Simulation summary

Q: What does r²SCAN give for the V_{Hf}–V_{O} center in ferroelectric orthorhombic HfO2 (remark: the host may rearrange around v_Hf–v_O(+1); the host may rearrange around v_Hf–v_O(0))?
A: The (1+/0) defect level above the top of the valence band is 0.65 eV.

Q: What does HSE06 give for the W_{Ta} defect in Aurivillius-phase Ta2Bi2SrO9 (Cmc2_1, No. 36) (remark: further charges may be stable)?
A: The (1+/0) defect level above the top of the valence band is 3.11 eV, the (1+/0) defect level below the bottom of the conduction band is 0.66 eV, the (0/1-) defect level above the top of the valence band is 3.72 eV and the (0/1-) defect level below the bottom of the conduction band is 0.05 eV.

Task: estimate the r²SCAN with HSE06 band edges result for Al vacancy in Al5As3S3 (Pmm2) (site 1a at 0 0 0) (remark: further charges may be stable).
Answer: (2-/3-) defect level above the top of the valence band 1.79 eV and (2-/3-) defect level below the bottom of the conduction band 0.52 eV

Q: What does HSE06 give for the V_{N} defect in orthorhombic BeSiN2 (Pna2_1, No. 33) (Wyck. 4a, frac. coords. 0.08 0.62 0.37)?
A: The (1-/2-) defect level above the top of the valence band is 5.73 eV, the (1-/2-) defect level below the bottom of the conduction band is 0.77 eV, the (2-/3-) defect level above the top of the valence band is 6.30 eV and the (2-/3-) defect level below the bottom of the conduction band is 0.20 eV.

Q: What does HSE06 give for the Ge_{Al}–Y_{Al} center in wurtzite AlN (remark: the host may rearrange around Ge_Al–Y_Al(-1); the host may rearrange around Ge_Al–Y_Al(-2); some electrons of Ge_Al–Y_Al(-2) may be the host's own; a lower state of Ge_Al–Y_Al(-2) may be missing)?
A: The (1-/2-) defect level above the top of the valence band is 5.56 eV and the (1-/2-) defect level below the bottom of the conduction band is 0.04 eV.

Q: What does r²SCAN give for F on O's site next to a vacancy of Zr in HfZrO4 (Pc) (an ordered alloy) (remark: F_O–v_Zr can rearrange into a lower defect)?
A: The (1-/3-) defect level above the top of the valence band is 0.84 eV.

Q: What does HSE06 give for the Ca_{Ga}–N_{O} center in monoclinic Ga2O3?
A: The (1-/2-) defect level above the top of the valence band is 2.94 eV and the (1-/2-) defect level below the bottom of the conduction band is 1.24 eV.

Task: estimate the HSE06 result for the V_{Hg} defect in CdHg2MgTe4 (I-42m, No. 121).
Answer: (2+/0) defect level above the top of the valence band 0.12 eV, (2+/0) defect level below the bottom of the conduction band 0.99 eV, (0/2-) defect level above the top of the valence band 0.53 eV and (0/2-) defect level below the bottom of the conduction band 0.58 eV